DFT results

Hf1 O4 Zr1 (space group No. 65), W_Zr center; HSE06 hybrid DFT; spectral width of the emission at T = 300 K (h⁺ capture, initial q = +1): 0.74 eV
Pr(HPO3)(H2PO2)·2H2O (space group P212121), (010) surface, ending in HO over H, from the bulk band edges; r²SCAN+rVV10 (remark: 4f levels left out); EA: 1.4 eV
Ba2 F4 O3 W1 (space group No. 9), Vac_F center, site at 0.32 0.46 0.06, multiplicity 4, Wyckoff letter a; DD-RSH-CAM (remark: further charges may be stable); (+/0) level relative to the valence band maximum: 5.99 eV; (+/0) level's depth below the conduction band minimum: 1.42 eV
Al1 Au2 U1 (space group No. 62), (100)-oriented surface, U termination above Al; r2SCAN meta-GGA; γ_surf: 1.3 J/m2
Ba1 F6 Mn2 (space group No. 162), (10-11)-oriented surface, F termination above F and Mn, from the bulk band edges; HSE06 hybrid DFT; EA: 1.8 eV
Mg3ReH7 (space group P63/mmc), (21-30) surface, ending in half a plane of H over 2 H (out of Mg2H3), Mg2H (out of Mg2H3), half a plane of H and Mg2Re2; r2SCAN meta-GGA; γ_surf: 0.6 J/m2
zinc-blende SiGe (space group F-43m), As on Si's site next to a vacancy of Si, an ordered alloy; r2SCAN meta-GGA (remark: As_Si–v_Si(+1) can rearrange into a lower defect); E_b (energy released on pairing) for As_Si^+ + Vac_Si^0 ⇌ (As_Si-Vac_Si)^+: 0.18 eV
β-Ga2O3 (space group No. 12), C_O–C_O center; PBE0 (remark: the host may rearrange around C_O(+2)); E_b (energy released on pairing) for C_O^0 + C_O^2+ ⇌ (C_O-C_O)^2+: 3.41 eV
post-perovskite CaIrO3, (001)-oriented surface, CaO termination above O and, on the other side, O termination above Ir; r2SCAN meta-GGA; average surface energy: 1.69 J/m2; mean direction-averaged surface stress (tensile positive): -0.4 N/m
zinc-blende CdTe, Vac_Cd–H_i center; HSE06 hybrid DFT (remark: shallow levels aren't counted); max. stable charge state: 1 e; lowest stable charge state q_min: -1 e
KTl2PO4 (space group Pmn21); r²SCAN+rVV10; single-layer electron affinity: 1.81 eV; geometric thickness of one layer (without vdW radii): 4.90 Å; stacking period per layer in the parent crystal: 7.10 Å; shortest interatomic distance between layers: 3.62 Å
F1 O1 Y1 (space group No. 166), Li_i diffusion, rhombohedral, singly positive; r2SCAN meta-GGA (remark: The lowest form's or the saddle's largest moves, in the smaller cell and then in HSE06, add up to over 0.8 Å, so HSE06's value is less sure); 2D migration barrier in the (0 0 1) plane: 1.99 eV; upper limit of the migration energy for three-dimensional diffusion: 2.08 eV
N8 Y5 Zr3 (space group No. 166), (10-11)-oriented surface, a half-occupied layer of Y2Zr2 termination above 4 N; r2SCAN meta-GGA; average surface energy: 2.69 J/m2; mean direction-averaged surface stress (tensile positive): -0.8 N/m
melilite-type Na2LiBe2F7, (100)-oriented surface, F termination above Na, from the bulk band edges; HSE06 hybrid DFT; EA: 1.4 eV
Ge2 Hf1 (space group No. 63), neutral Vac_Hf center, Hf-rich; r2SCAN meta-GGA; unrelaxed defect formation energy: 2.67 eV
alpha-CaAlF5 (space group No. 15), La_Ca center; HSE06 hybrid DFT; (+/−) level relative to the valence band maximum: 8.60 eV; (+/−) level's depth below the conduction band minimum: 1.03 eV
Pb0.378Mg0.622Se (space group Fm-3m), random alloy; r²SCAN+rVV10; heat of formation: -1.1 eV atom⁻¹
InGa7O12 (space group P-1), N on O's site, site 2i at 0.46 0.19 0.97; r²SCAN with HSE06 band edges; photoluminescence linewidth at 300 K for recombination of a conduction-band electron with the defect in charge state 0: 0.66 eV
Cr1 Pt1 Te4 (space group No. 10); r²SCAN+rVV10; calculated energy band gap: 0.0 eV
Br6 Ca1 Rb4 (space group No. 167), (01-12)-oriented surface, a half-occupied layer of Rb termination above Br; r²SCAN+rVV10; γ_surf: 0.3 J/m2
Ag1 In1 Mg2 Se4 (space group No. 121), Vac_In center; HSE06 hybrid DFT (remark: further charges may be stable); (2−/3−) level relative to the valence band maximum: 1.93 eV; (2−/3−) level's depth below the conduction band minimum: 0.28 eV
NiAs-type NbS (space group P63/mmc), (0001) surface, ending in half a plane of S over Nb; r2SCAN meta-GGA; directionally averaged tensile surface stress: 1.8 N/m
Bi1 Ni1 Zr1 (space group No. 216), dilute Al impurity; r2SCAN meta-GGA (remark: it replaces Bi; with a chemical potential of -0.38 eV for the replaced atom); enthalpy of dissolution of the solute from its elemental form: -2.11 eV
Ba6Hf5S16 (space group I4/mmm), (001) surface, ending in S over Ba; r²SCAN+rVV10; γ_surf: 0.5 J/m2